[r2SCAN] YCuPb intermetallic (P63mc, no. 186): density of states within about 0.2 eV of the Fermi level = 0.143 states/eV per atom
[BEEF-vdW] Ni3Cu2Ga intermetallic (Cmmm, no. 65), (010) surface plane, thickness t = 10.9 Å: density of states within about 0.2 eV of the Fermi level = 0.575 states/eV per atom